First-principles data

formula; symmetry; system; theory; shear modulus [GPa]; Young's modulus E [GPa]
Ag2MgHfO4; Pnnm; -; r²SCAN; 39; 105
Fr1 Nd1 Po2; P6_3/mmc, No. 194; -; r²SCAN+rVV10; 14.8; 37.3
Se2 Te1; P-3m1, No. 164; -; r²SCAN+D4; 18; 44
Be1 C1 Ta2; P6_3/mmc, No. 194; -; r²SCAN; 127; 314
Be5 Mg1 Mn3 Nb3; P3m1, No. 156; -; r²SCAN; 85; 204
L12 Ni3Sn; -; -; r²SCAN; 86; 224
O5 Ta1 W1; P2_1/c, No. 14; -; r²SCAN+U; 76; 192
Bi2 F10 K2 Tl1; P4/m, No. 83; -; r²SCAN; 26; 67
H2 K2 N2 Ni1; C2/m, No. 12; -; r²SCAN+rVV10; 11; 30
Gd1 Ir1 Si1; P2_13, No. 198; -; r²SCAN; 15; 44
CaBeO2; I-42d; -; r²SCAN; 56; 149
Al7 F17 O2; Cc, No. 9; -; r²SCAN; 71; 139
LaCo4Ru; Cmmm; -; r²SCAN; 46; 125
B3 Co4 Fe3; P6_3mc, No. 186; -; r²SCAN; 111; 284
Br1 H4 P1; P4/nmm, No. 129; -; r²SCAN+rVV10; 12; 30
Mn4CoGe; P42/mmc; -; r²SCAN; 51; 131
Ba1 Mn1 Nb4 O8; P4/m, No. 83; -; r²SCAN; 90; 233
Ag9 Au4 Cu3 S2 Te6; R3, No. 146; no spin; r²SCAN+rVV10; 11.5; 32
Al1 O4 V2; Cm, No. 8; -; r²SCAN+U; 94; 247
B2 Fe1 Nb2; P4/mbm, No. 127; -; r²SCAN; 168; 411
Cu13CrGe3S16 colusite; -; -; r²SCAN; 36; 95
Li1 O4 V1 Y1; Pbcm, No. 57; -; r²SCAN+U; 67; 171
Pd2VGe; P63/mmc; -; r²SCAN; 45; 123
Ca2 Nd2 O1 Sn2; I4/mmm, No. 139; -; PBEsol; 30; 76
Ge1 Hf2 Ni9; P4/mmm, No. 123; -; r²SCAN; 97; 250
Ca3O2Br2; C2/m; -; r²SCAN; 21; 54
epsilon-TiO; -; -; r²SCAN; 145; 360
Fe1 N1; F-43m, No. 216; -; r²SCAN; 61; 163
YFePdAs2; P3m1; -; r²SCAN; 38; 100
BaIn2Ge6As2; R-3m; -; r²SCAN; 40; 98
Cs4AgI3; Im-3m; -; r²SCAN; 7; 18
Ga1 Mn1; P2_1, No. 4; -; r²SCAN; 28; 75